Computed values

Formula; Symmetry; System; Method; Electronic band gap used (HSE06 hybrid functional, spin-orbit effects included) [eV]
hexagonal tungsten diselenide; P63/mmc; temperature: 600, bands: hse06, carriers: holes, doping: 19; r²SCAN's bands fitted to HSE06's (with spin-orbit coupling); 1.12
La3Cu3Bi4; I-43d; temperature: 300, bands: hse06, carriers: holes, doping: 19; r²SCAN's bands fitted to HSE06's (with spin-orbit coupling); 0.26
NaCu7Ti2Se8; F-43m; temperature: 300, bands: hse06, carriers: electrons, doping: 19; r²SCAN's bands fitted to HSE06's (with spin-orbit coupling); 2.10
cuprite copper(I) oxide; -; temperature: 600, bands: hse06, carriers: holes, doping: 21; r²SCAN's bands fitted to HSE06's (with spin-orbit coupling); 1.92